First-principles data

TiTaCr4 (space group F-43m) by LDA => V/N 13 Å^3/atom
Au4CaSb2 (space group R-3m, rhombohedral) by LDA => V/N 21 Å^3/atom
AgNaTe (space group P4/nmm, tetragonal) by BEEF-vdW => V/N 27 Å^3/atom
AsIn2P (space group R3m, rhombohedral), +3% biaxial strain in the (0001) plane by PET-OMat-S (machine-learned potential) => V/N 29 Å^3/atom
Cd6SSe5 (space group C2/m) by LDA => V/N 21 Å^3/atom
Ga2Al2TeSe5 (space group Cm) by r2SCAN+D3(BJ) => V/N 24 Å^3/atom
LiHSe (space group Cc), -1.6% uniaxial strain along [001] by optB88-vdW => V/N 18 Å^3/atom
K2Zn2AsSb (space group P-6m2) by HSE06 => V/N 29 Å^3/atom
As6Mg4PV (space group Cm, monoclinic) by PBEsol => V/N 25 Å^3/atom
AlInWO6 (space group P312), +2% biaxial strain in the (10-10) plane by PET-OMat-S (machine-learned potential) => V/N 11 Å^3/atom
Cd7S2Se3Te2 (space group R3m, rhombohedral) by PBEsol => V/N 29 Å^3/atom
C3GeHf3Sn (space group Amm2, orthorhombic) by HSE06 => V/N 19 Å^3/atom